Computed values

We ran Boltzmann equation in PET-MAD, on a structure that the potential relaxed and DFT didn't on orthorhombic ordered Mg0.5Zn0.5O [Pna21] (temperature: 300, grain: 20) and found that its isotropic average of the lattice thermal conductivity κ_l at 300 K from MLP-based BTE calculations is 24.85 W m-1 K-1, its κ_L along the highest-κ_L direction (BTE, MLIP, 300 K) is 27.77 W m-1 K-1, its lattice thermal conductivity along the least conductive direction at 300 K (BTE, machine-learned potential) is 22.42 W m-1 K-1, its max-to-min anisotropy ratio of the phonon thermal conductivity at 300 K from BTE calculations with a machine-learned force field is 1.24, its average lattice thermal conductivity without isotope scattering at 300 K from the Boltzmann transport equation with a machine-learned interatomic potential is 26.24 W m-1 K-1 and its avg. phonon linewidth/frequency (300 K, BTE, ML potential) is 0.86 %.
We ran Boltzmann equation in PET-OMat, on a structure that the potential relaxed and DFT didn't on tetragonal Ba2CuWO6 [I4/m] (temperature: 300) and found that its isotropic average of the lattice thermal conductivity κ_l at 300 K from MLP-based BTE calculations is 3.31 W m-1 K-1, its κ_L along the highest-κ_L direction (BTE, MLIP, 300 K) is 3.78 W m-1 K-1, its lattice thermal conductivity along the least conductive direction at 300 K (BTE, machine-learned potential) is 2.36 W m-1 K-1, its max-to-min anisotropy ratio of the phonon thermal conductivity at 300 K from BTE calculations with a machine-learned force field is 1.60, its average lattice thermal conductivity without isotope scattering at 300 K from the Boltzmann transport equation with a machine-learned interatomic potential is 3.32 W m-1 K-1 and its avg. phonon linewidth/frequency (300 K, BTE, ML potential) is 2.90 %.
We ran Boltzmann equation in PET-MAD, on a structure that the potential relaxed and DFT didn't on orthorhombic lanthanum orthoborate [Pnma] (temperature: 300) and found that its isotropic average of the lattice thermal conductivity κ_l at 300 K from MLP-based BTE calculations is 3.36 W m-1 K-1, its κ_L along the highest-κ_L direction (BTE, MLIP, 300 K) is 3.67 W m-1 K-1, its lattice thermal conductivity along the least conductive direction at 300 K (BTE, machine-learned potential) is 3.08 W m-1 K-1, its max-to-min anisotropy ratio of the phonon thermal conductivity at 300 K from BTE calculations with a machine-learned force field is 1.19, its average lattice thermal conductivity without isotope scattering at 300 K from the Boltzmann transport equation with a machine-learned interatomic potential is 3.59 W m-1 K-1 and its avg. phonon linewidth/frequency (300 K, BTE, ML potential) is 2.55 %.
When CsNiO2 [C2/m] (temperature: 300) is calculated with Boltzmann equation in PET-OMat, on a structure that the potential relaxed and DFT didn't (remark: without scattering by spins), the isotropic average of the lattice thermal conductivity κ_l at 300 K from MLP-based BTE calculations is 2.77 W m-1 K-1, the κ_L along the highest-κ_L direction (BTE, MLIP, 300 K) is 6.96 W m-1 K-1, the lattice thermal conductivity along the least conductive direction at 300 K (BTE, machine-learned potential) is 0.60 W m-1 K-1, the max-to-min anisotropy ratio of the phonon thermal conductivity at 300 K from BTE calculations with a machine-learned force field is 11.62, the average lattice thermal conductivity without isotope scattering at 300 K from the Boltzmann transport equation with a machine-learned interatomic potential is 3.01 W m-1 K-1 and the phonon thermal conductivity along a at 300 K from the BTE with MLIP force constants is 0.77 W m-1 K-1.
When LaZnPO [R-3m] (temperature: 300) is calculated with Boltzmann equation in PET-MAD, on a structure that the potential relaxed and DFT didn't, the isotropic average of the lattice thermal conductivity κ_l at 300 K from MLP-based BTE calculations is 8.34 W m-1 K-1, the κ_L along the highest-κ_L direction (BTE, MLIP, 300 K) is 9.83 W m-1 K-1, the lattice thermal conductivity along the least conductive direction at 300 K (BTE, machine-learned potential) is 5.37 W m-1 K-1, the max-to-min anisotropy ratio of the phonon thermal conductivity at 300 K from BTE calculations with a machine-learned force field is 1.83, the average lattice thermal conductivity without isotope scattering at 300 K from the Boltzmann transport equation with a machine-learned interatomic potential is 8.51 W m-1 K-1 and the avg. phonon linewidth/frequency (300 K, BTE, ML potential) is 2.27 %.
When rhombohedral KYHf2N4 [R-3m] (temperature: 300) is calculated with Boltzmann equation in PET-MAD, on a structure that the potential relaxed and DFT didn't, the isotropic average of the lattice thermal conductivity κ_l at 300 K from MLP-based BTE calculations is 10.21 W m-1 K-1, the κ_L along the highest-κ_L direction (BTE, MLIP, 300 K) is 13.74 W m-1 K-1, the lattice thermal conductivity along the least conductive direction at 300 K (BTE, machine-learned potential) is 3.15 W m-1 K-1, the max-to-min anisotropy ratio of the phonon thermal conductivity at 300 K from BTE calculations with a machine-learned force field is 4.36, the average lattice thermal conductivity without isotope scattering at 300 K from the Boltzmann transport equation with a machine-learned interatomic potential is 10.38 W m-1 K-1 and the avg. phonon linewidth/frequency (300 K, BTE, ML potential) is 1.46 %.
We ran Boltzmann equation in PET-MAD, on a structure that the potential relaxed and DFT didn't on ScZr2Ti2Ni4CuGe5 [R3m] (temperature: 300) and found that its isotropic average of the lattice thermal conductivity κ_l at 300 K from MLP-based BTE calculations is 8.78 W m-1 K-1, its κ_L along the highest-κ_L direction (BTE, MLIP, 300 K) is 9.75 W m-1 K-1, its lattice thermal conductivity along the least conductive direction at 300 K (BTE, machine-learned potential) is 6.82 W m-1 K-1, its max-to-min anisotropy ratio of the phonon thermal conductivity at 300 K from BTE calculations with a machine-learned force field is 1.43, its average lattice thermal conductivity without isotope scattering at 300 K from the Boltzmann transport equation with a machine-learned interatomic potential is 9.11 W m-1 K-1 and its avg. phonon linewidth/frequency (300 K, BTE, ML potential) is 0.71 %.
We ran Boltzmann equation in PET-MAD, on a structure that the potential relaxed and DFT didn't on LiCuGaAlO4 [P3m1] (temperature: 300) and found that its isotropic average of the lattice thermal conductivity κ_l at 300 K from MLP-based BTE calculations is 10.45 W m-1 K-1, its κ_L along the highest-κ_L direction (BTE, MLIP, 300 K) is 13.33 W m-1 K-1, its lattice thermal conductivity along the least conductive direction at 300 K (BTE, machine-learned potential) is 4.69 W m-1 K-1, its max-to-min anisotropy ratio of the phonon thermal conductivity at 300 K from BTE calculations with a machine-learned force field is 2.84, its average lattice thermal conductivity without isotope scattering at 300 K from the Boltzmann transport equation with a machine-learned interatomic potential is 10.69 W m-1 K-1 and its avg. phonon linewidth/frequency (300 K, BTE, ML potential) is 2.74 %.
When cubic burnt lime [Fm-3m] (temperature: 300) is calculated with Boltzmann equation in PET-MAD, on a structure that the potential relaxed and DFT didn't, the isotropic average of the lattice thermal conductivity κ_l at 300 K from MLP-based BTE calculations is 26.26 W m-1 K-1, the κ_L along the highest-κ_L direction (BTE, MLIP, 300 K) is 26.26 W m-1 K-1, the lattice thermal conductivity along the least conductive direction at 300 K (BTE, machine-learned potential) is 26.26 W m-1 K-1, the max-to-min anisotropy ratio of the phonon thermal conductivity at 300 K from BTE calculations with a machine-learned force field is 1.00, the average lattice thermal conductivity without isotope scattering at 300 K from the Boltzmann transport equation with a machine-learned interatomic potential is 27.33 W m-1 K-1 and the avg. phonon linewidth/frequency (300 K, BTE, ML potential) is 1.72 %. Measurements on CaO (rock salt, Fm-3m) find a thermal conductivity of 29 W/(m K) (293 K).
When tetragonal yttrium oxide fluoride [P4/nmm] (temperature: 300, grain: 20) is calculated with Boltzmann equation in PET-MAD, on a structure that the potential relaxed and DFT didn't, the isotropic average of the lattice thermal conductivity κ_l at 300 K from MLP-based BTE calculations is 5.97 W m-1 K-1, the κ_L along the highest-κ_L direction (BTE, MLIP, 300 K) is 7.02 W m-1 K-1, the lattice thermal conductivity along the least conductive direction at 300 K (BTE, machine-learned potential) is 3.87 W m-1 K-1, the max-to-min anisotropy ratio of the phonon thermal conductivity at 300 K from BTE calculations with a machine-learned force field is 1.81, the average lattice thermal conductivity without isotope scattering at 300 K from the Boltzmann transport equation with a machine-learned interatomic potential is 5.97 W m-1 K-1 and the avg. phonon linewidth/frequency (300 K, BTE, ML potential) is 5.00 %.
We ran Boltzmann equation in PET-MAD, on a structure that the potential relaxed and DFT didn't on hexagonal LaNb3S6 [P-62m] (temperature: 300) and found that its isotropic average of the lattice thermal conductivity κ_l at 300 K from MLP-based BTE calculations is 10.40 W m-1 K-1, its κ_L along the highest-κ_L direction (BTE, MLIP, 300 K) is 12.62 W m-1 K-1, its lattice thermal conductivity along the least conductive direction at 300 K (BTE, machine-learned potential) is 5.97 W m-1 K-1, its max-to-min anisotropy ratio of the phonon thermal conductivity at 300 K from BTE calculations with a machine-learned force field is 2.12, its average lattice thermal conductivity without isotope scattering at 300 K from the Boltzmann transport equation with a machine-learned interatomic potential is 10.48 W m-1 K-1 and its avg. phonon linewidth/frequency (300 K, BTE, ML potential) is 0.55 %.
We ran Boltzmann equation in PET-MAD, on a structure that the potential relaxed and DFT didn't on MoO3 [I4/m] (temperature: 300) and found that its isotropic average of the lattice thermal conductivity κ_l at 300 K from MLP-based BTE calculations is 4.13 W m-1 K-1, its κ_L along the highest-κ_L direction (BTE, MLIP, 300 K) is 7.91 W m-1 K-1, its lattice thermal conductivity along the least conductive direction at 300 K (BTE, machine-learned potential) is 2.24 W m-1 K-1, its max-to-min anisotropy ratio of the phonon thermal conductivity at 300 K from BTE calculations with a machine-learned force field is 3.53, its average lattice thermal conductivity without isotope scattering at 300 K from the Boltzmann transport equation with a machine-learned interatomic potential is 4.17 W m-1 K-1 and its avg. phonon linewidth/frequency (300 K, BTE, ML potential) is 2.19 %.
When NaScO2 [R-3m] (temperature: 300) is calculated with Boltzmann equation in PET-MAD, on a structure that the potential relaxed and DFT didn't, the isotropic average of the lattice thermal conductivity κ_l at 300 K from MLP-based BTE calculations is 11.67 W m-1 K-1, the κ_L along the highest-κ_L direction (BTE, MLIP, 300 K) is 14.69 W m-1 K-1, the lattice thermal conductivity along the least conductive direction at 300 K (BTE, machine-learned potential) is 5.62 W m-1 K-1, the max-to-min anisotropy ratio of the phonon thermal conductivity at 300 K from BTE calculations with a machine-learned force field is 2.61, the average lattice thermal conductivity without isotope scattering at 300 K from the Boltzmann transport equation with a machine-learned interatomic potential is 11.67 W m-1 K-1 and the avg. phonon linewidth/frequency (300 K, BTE, ML potential) is 1.78 %.
We ran Boltzmann equation in PET-MAD, on a structure that the potential relaxed and DFT didn't on monoclinic Sr2LaBiSc2Hf2O12 [Cc] (temperature: 300) and found that its isotropic average of the lattice thermal conductivity κ_l at 300 K from MLP-based BTE calculations is 1.21 W m-1 K-1, its κ_L along the highest-κ_L direction (BTE, MLIP, 300 K) is 1.30 W m-1 K-1, its lattice thermal conductivity along the least conductive direction at 300 K (BTE, machine-learned potential) is 1.12 W m-1 K-1, its max-to-min anisotropy ratio of the phonon thermal conductivity at 300 K from BTE calculations with a machine-learned force field is 1.16, its average lattice thermal conductivity without isotope scattering at 300 K from the Boltzmann transport equation with a machine-learned interatomic potential is 1.21 W m-1 K-1 and its avg. phonon linewidth/frequency (300 K, BTE, ML potential) is 5.67 %.
When wakefieldite (yttrium vanadate) (temperature: 300) is calculated with Boltzmann equation in PET-MAD, on a structure that the potential relaxed and DFT didn't, the isotropic average of the lattice thermal conductivity κ_l at 300 K from MLP-based BTE calculations is 9.20 W m-1 K-1, the κ_L along the highest-κ_L direction (BTE, MLIP, 300 K) is 12.95 W m-1 K-1, the lattice thermal conductivity along the least conductive direction at 300 K (BTE, machine-learned potential) is 7.32 W m-1 K-1, the max-to-min anisotropy ratio of the phonon thermal conductivity at 300 K from BTE calculations with a machine-learned force field is 1.77, the average lattice thermal conductivity without isotope scattering at 300 K from the Boltzmann transport equation with a machine-learned interatomic potential is 9.22 W m-1 K-1 and the avg. phonon linewidth/frequency (300 K, BTE, ML potential) is 1.81 %. As measured, it has a thermal conductivity of 7 W/(m K) (single crystal, along a, undoped, approximate literature average).
We ran Boltzmann equation in PET-MAD, on a structure that the potential relaxed and DFT didn't on 2H-tungsten(IV) sulfide [P63/mmc] (temperature: 300) and found that its isotropic average of the lattice thermal conductivity κ_l at 300 K from MLP-based BTE calculations is 95.94 W m-1 K-1, its average lattice thermal conductivity without isotope scattering at 300 K from the Boltzmann transport equation with a machine-learned interatomic potential is 123.87 W m-1 K-1, its avg. phonon linewidth/frequency (300 K, BTE, ML potential) is 0.22 %, its off-diagonal fraction κ_OD/κ_L at 300 K (phonon Boltzmann transport, MLFF) is 0.04 %, its Γ_4ph/Γ_total of heat-carrying modes (300 K, BTE, ML potential) is 7.2 % and its mean free path above which phonons carry half of the heat at 300 K (Boltzmann transport, machine-learned potential) is 263.3 nm. In the lab, it shows a thermal conductivity of 53 W/(m K) (bilayer).
We ran Boltzmann equation in PET-MAD, on a structure that the potential relaxed and DFT didn't on ScAsS3 [Pnma] (temperature: 300) and found that its isotropic average of the lattice thermal conductivity κ_l at 300 K from MLP-based BTE calculations is 4.36 W m-1 K-1, its κ_L along the highest-κ_L direction (BTE, MLIP, 300 K) is 8.77 W m-1 K-1, its lattice thermal conductivity along the least conductive direction at 300 K (BTE, machine-learned potential) is 1.65 W m-1 K-1, its max-to-min anisotropy ratio of the phonon thermal conductivity at 300 K from BTE calculations with a machine-learned force field is 5.33, its average lattice thermal conductivity without isotope scattering at 300 K from the Boltzmann transport equation with a machine-learned interatomic potential is 4.37 W m-1 K-1 and its avg. phonon linewidth/frequency (300 K, BTE, ML potential) is 1.86 %.
When orthorhombic beryllium aluminium oxide [Pnma] (temperature: 300) is calculated with Boltzmann equation in PET-MAD, on a structure that the potential relaxed and DFT didn't, the isotropic average of the lattice thermal conductivity κ_l at 300 K from MLP-based BTE calculations is 25.96 W m-1 K-1, the κ_L along the highest-κ_L direction (BTE, MLIP, 300 K) is 30.62 W m-1 K-1, the lattice thermal conductivity along the least conductive direction at 300 K (BTE, machine-learned potential) is 18.80 W m-1 K-1, the max-to-min anisotropy ratio of the phonon thermal conductivity at 300 K from BTE calculations with a machine-learned force field is 1.63, the average lattice thermal conductivity without isotope scattering at 300 K from the Boltzmann transport equation with a machine-learned interatomic potential is 25.99 W m-1 K-1 and the avg. phonon linewidth/frequency (300 K, BTE, ML potential) is 0.66 %. In the lab, it shows a thermal conductivity of 0.23 W/(cm K), or 23 W/(m K) (alexandrite, 300 K).
We ran Boltzmann equation in PET-MAD, on a structure that the potential relaxed and DFT didn't on orthorhombic Mg2BeTe3 [Imm2] (temperature: 300) and found that its isotropic average of the lattice thermal conductivity κ_l at 300 K from MLP-based BTE calculations is 14.71 W m-1 K-1, its κ_L along the highest-κ_L direction (BTE, MLIP, 300 K) is 15.83 W m-1 K-1, its lattice thermal conductivity along the least conductive direction at 300 K (BTE, machine-learned potential) is 14.08 W m-1 K-1, its max-to-min anisotropy ratio of the phonon thermal conductivity at 300 K from BTE calculations with a machine-learned force field is 1.12, its average lattice thermal conductivity without isotope scattering at 300 K from the Boltzmann transport equation with a machine-learned interatomic potential is 16.02 W m-1 K-1 and its avg. phonon linewidth/frequency (300 K, BTE, ML potential) is 0.67 %.
When tetragonal cadmium silicon diarsenide [I-42d] (temperature: 300) is calculated with Boltzmann equation in PET-MAD, on a structure that the potential relaxed and DFT didn't, the isotropic average of the lattice thermal conductivity κ_l at 300 K from MLP-based BTE calculations is 8.79 W m-1 K-1, the κ_L along the highest-κ_L direction (BTE, MLIP, 300 K) is 8.96 W m-1 K-1, the lattice thermal conductivity along the least conductive direction at 300 K (BTE, machine-learned potential) is 8.45 W m-1 K-1, the max-to-min anisotropy ratio of the phonon thermal conductivity at 300 K from BTE calculations with a machine-learned force field is 1.06, the average lattice thermal conductivity without isotope scattering at 300 K from the Boltzmann transport equation with a machine-learned interatomic potential is 8.93 W m-1 K-1 and the avg. phonon linewidth/frequency (300 K, BTE, ML potential) is 0.90 %.
We ran Boltzmann equation in PET-MAD, on a structure that the potential relaxed and DFT didn't on Zn4SbPI2 [I-42m] (temperature: 300) and found that its isotropic average of the lattice thermal conductivity κ_l at 300 K from MLP-based BTE calculations is 1.49 W m-1 K-1, its κ_L along the highest-κ_L direction (BTE, MLIP, 300 K) is 1.74 W m-1 K-1, its lattice thermal conductivity along the least conductive direction at 300 K (BTE, machine-learned potential) is 1.01 W m-1 K-1, its max-to-min anisotropy ratio of the phonon thermal conductivity at 300 K from BTE calculations with a machine-learned force field is 1.72, its average lattice thermal conductivity without isotope scattering at 300 K from the Boltzmann transport equation with a machine-learned interatomic potential is 1.50 W m-1 K-1 and its avg. phonon linewidth/frequency (300 K, BTE, ML potential) is 4.07 %.
When Ca2Mg2AlON3 [P63mc] (temperature: 300, grain: 20) is calculated with Boltzmann equation in PET-MAD, on a structure that the potential relaxed and DFT didn't, the isotropic average of the lattice thermal conductivity κ_l at 300 K from MLP-based BTE calculations is 6.47 W m-1 K-1, the κ_L along the highest-κ_L direction (BTE, MLIP, 300 K) is 7.43 W m-1 K-1, the lattice thermal conductivity along the least conductive direction at 300 K (BTE, machine-learned potential) is 4.54 W m-1 K-1, the max-to-min anisotropy ratio of the phonon thermal conductivity at 300 K from BTE calculations with a machine-learned force field is 1.64, the average lattice thermal conductivity without isotope scattering at 300 K from the Boltzmann transport equation with a machine-learned interatomic potential is 6.56 W m-1 K-1 and the avg. phonon linewidth/frequency (300 K, BTE, ML potential) is 4.11 %.
We ran Boltzmann equation in PET-MAD, on a structure that the potential relaxed and DFT didn't on monoclinic ZnBe2S3 [Cc] (temperature: 300) and found that its isotropic average of the lattice thermal conductivity κ_l at 300 K from MLP-based BTE calculations is 20.13 W m-1 K-1, its κ_L along the highest-κ_L direction (BTE, MLIP, 300 K) is 22.43 W m-1 K-1, its lattice thermal conductivity along the least conductive direction at 300 K (BTE, machine-learned potential) is 17.74 W m-1 K-1, its max-to-min anisotropy ratio of the phonon thermal conductivity at 300 K from BTE calculations with a machine-learned force field is 1.26, its average lattice thermal conductivity without isotope scattering at 300 K from the Boltzmann transport equation with a machine-learned interatomic potential is 21.17 W m-1 K-1 and its avg. phonon linewidth/frequency (300 K, BTE, ML potential) is 0.57 %.
When cubic ordered Sr0.25Ca0.75S [Pm-3m] (temperature: 300) is calculated with Boltzmann equation in PET-MAD, on a structure that the potential relaxed and DFT didn't, the isotropic average of the lattice thermal conductivity κ_l at 300 K from MLP-based BTE calculations is 11.15 W m-1 K-1, the κ_L along the highest-κ_L direction (BTE, MLIP, 300 K) is 11.15 W m-1 K-1, the lattice thermal conductivity along the least conductive direction at 300 K (BTE, machine-learned potential) is 11.15 W m-1 K-1, the max-to-min anisotropy ratio of the phonon thermal conductivity at 300 K from BTE calculations with a machine-learned force field is 1.00, the average lattice thermal conductivity without isotope scattering at 300 K from the Boltzmann transport equation with a machine-learned interatomic potential is 11.39 W m-1 K-1 and the avg. phonon linewidth/frequency (300 K, BTE, ML potential) is 1.17 %.
We ran Boltzmann equation in PET-OMat, on a structure that the potential relaxed and DFT didn't on orthorhombic HoCo3O6 [Cmcm] (temperature: 300) and found that its isotropic average of the lattice thermal conductivity κ_l at 300 K from MLP-based BTE calculations is 23.05 W m-1 K-1, its κ_L along the highest-κ_L direction (BTE, MLIP, 300 K) is 31.65 W m-1 K-1, its lattice thermal conductivity along the least conductive direction at 300 K (BTE, machine-learned potential) is 11.27 W m-1 K-1, its max-to-min anisotropy ratio of the phonon thermal conductivity at 300 K from BTE calculations with a machine-learned force field is 2.81, its average lattice thermal conductivity without isotope scattering at 300 K from the Boltzmann transport equation with a machine-learned interatomic potential is 23.06 W m-1 K-1 and its avg. phonon linewidth/frequency (300 K, BTE, ML potential) is 0.72 %.
We ran Boltzmann equation in PET-MAD, on a structure that the potential relaxed and DFT didn't on Li3Lu3Mg10S16 [Pm-3n] (temperature: 300) and found that its isotropic average of the lattice thermal conductivity κ_l at 300 K from MLP-based BTE calculations is 4.16 W m-1 K-1, its κ_L along the highest-κ_L direction (BTE, MLIP, 300 K) is 4.16 W m-1 K-1, its lattice thermal conductivity along the least conductive direction at 300 K (BTE, machine-learned potential) is 4.16 W m-1 K-1, its max-to-min anisotropy ratio of the phonon thermal conductivity at 300 K from BTE calculations with a machine-learned force field is 1.00, its average lattice thermal conductivity without isotope scattering at 300 K from the Boltzmann transport equation with a machine-learned interatomic potential is 4.17 W m-1 K-1 and its avg. phonon linewidth/frequency (300 K, BTE, ML potential) is 2.70 %.
We ran Boltzmann equation in PET-MAD, on a structure that the potential relaxed and DFT didn't on MgV2O6 [C2/m] (temperature: 300) and found that its isotropic average of the lattice thermal conductivity κ_l at 300 K from MLP-based BTE calculations is 4.61 W m-1 K-1, its κ_L along the highest-κ_L direction (BTE, MLIP, 300 K) is 6.24 W m-1 K-1, its lattice thermal conductivity along the least conductive direction at 300 K (BTE, machine-learned potential) is 3.19 W m-1 K-1, its max-to-min anisotropy ratio of the phonon thermal conductivity at 300 K from BTE calculations with a machine-learned force field is 1.96, its average lattice thermal conductivity without isotope scattering at 300 K from the Boltzmann transport equation with a machine-learned interatomic potential is 4.62 W m-1 K-1 and its avg. phonon linewidth/frequency (300 K, BTE, ML potential) is 3.83 %.
When tetragonal ZrTiSi2O8 [I-4m2] (temperature: 300) is calculated with Boltzmann equation in PET-MAD, on a structure that the potential relaxed and DFT didn't, the isotropic average of the lattice thermal conductivity κ_l at 300 K from MLP-based BTE calculations is 11.33 W m-1 K-1, the κ_L along the highest-κ_L direction (BTE, MLIP, 300 K) is 12.14 W m-1 K-1, the lattice thermal conductivity along the least conductive direction at 300 K (BTE, machine-learned potential) is 10.93 W m-1 K-1, the max-to-min anisotropy ratio of the phonon thermal conductivity at 300 K from BTE calculations with a machine-learned force field is 1.11, the average lattice thermal conductivity without isotope scattering at 300 K from the Boltzmann transport equation with a machine-learned interatomic potential is 11.44 W m-1 K-1 and the avg. phonon linewidth/frequency (300 K, BTE, ML potential) is 1.36 %.
When Al2GeS [I-42d] (temperature: 300) is calculated with Boltzmann equation in PET-MAD, on a structure that the potential relaxed and DFT didn't, the isotropic average of the lattice thermal conductivity κ_l at 300 K from MLP-based BTE calculations is 16.93 W m-1 K-1, the κ_L along the highest-κ_L direction (BTE, MLIP, 300 K) is 17.20 W m-1 K-1, the lattice thermal conductivity along the least conductive direction at 300 K (BTE, machine-learned potential) is 16.40 W m-1 K-1, the max-to-min anisotropy ratio of the phonon thermal conductivity at 300 K from BTE calculations with a machine-learned force field is 1.05, the average lattice thermal conductivity without isotope scattering at 300 K from the Boltzmann transport equation with a machine-learned interatomic potential is 17.61 W m-1 K-1 and the avg. phonon linewidth/frequency (300 K, BTE, ML potential) is 0.70 %.
We ran Boltzmann equation in PET-OMat, on a structure that the potential relaxed and DFT didn't on monoclinic Mg(VO)2(PO4)2 [P21/c] (temperature: 300) (remark: without scattering by spins) and found that its isotropic average of the lattice thermal conductivity κ_l at 300 K from MLP-based BTE calculations is 4.02 W m-1 K-1, its κ_L along the highest-κ_L direction (BTE, MLIP, 300 K) is 4.88 W m-1 K-1, its lattice thermal conductivity along the least conductive direction at 300 K (BTE, machine-learned potential) is 3.15 W m-1 K-1, its max-to-min anisotropy ratio of the phonon thermal conductivity at 300 K from BTE calculations with a machine-learned force field is 1.55, its average lattice thermal conductivity without isotope scattering at 300 K from the Boltzmann transport equation with a machine-learned interatomic potential is 4.02 W m-1 K-1 and its phonon thermal conductivity along a at 300 K from the BTE with MLIP force constants is 4.63 W m-1 K-1.
We ran Boltzmann equation in PET-MAD, on a structure that the potential relaxed and DFT didn't on tetragonal copper indium ditelluride [P-4m2] (temperature: 300) and found that its isotropic average of the lattice thermal conductivity κ_l at 300 K from MLP-based BTE calculations is 9.71 W m-1 K-1, its κ_L along the highest-κ_L direction (BTE, MLIP, 300 K) is 10.32 W m-1 K-1, its lattice thermal conductivity along the least conductive direction at 300 K (BTE, machine-learned potential) is 8.49 W m-1 K-1, its max-to-min anisotropy ratio of the phonon thermal conductivity at 300 K from BTE calculations with a machine-learned force field is 1.21, its average lattice thermal conductivity without isotope scattering at 300 K from the Boltzmann transport equation with a machine-learned interatomic potential is 9.85 W m-1 K-1 and its avg. phonon linewidth/frequency (300 K, BTE, ML potential) is 1.40 %. Experimentally, CuInTe2 (chalcopyrite, I-42d) has a thermal conductivity of 4.9 W/(m K) (300 K).
We ran Boltzmann equation in PET-MAD, on a structure that the potential relaxed and DFT didn't on trigonal ZnSnTeO6 [P312] (temperature: 300) and found that its isotropic average of the lattice thermal conductivity κ_l at 300 K from MLP-based BTE calculations is 14.44 W m-1 K-1, its κ_L along the highest-κ_L direction (BTE, MLIP, 300 K) is 15.43 W m-1 K-1, its lattice thermal conductivity along the least conductive direction at 300 K (BTE, machine-learned potential) is 13.94 W m-1 K-1, its max-to-min anisotropy ratio of the phonon thermal conductivity at 300 K from BTE calculations with a machine-learned force field is 1.11, its average lattice thermal conductivity without isotope scattering at 300 K from the Boltzmann transport equation with a machine-learned interatomic potential is 14.85 W m-1 K-1 and its avg. phonon linewidth/frequency (300 K, BTE, ML potential) is 1.31 %.